Computed values

When a surface N atom (bonded to 4 Al; 0.1 Å below the adsorbate-free surface's top heavy atom) beside reacted TaCl5 (split into Cl4Ta (on Al and N) and Cl (on Al)) on pristine AlN(10-10) (adsorbate coverage of 1.08 per nm²) is calculated with r2SCAN+rVV10 (remark: other products may be lower), the d<sub>min</sub>(N–Al) is 1.87 Å and the longest N-Al bond distance is 1.90 Å.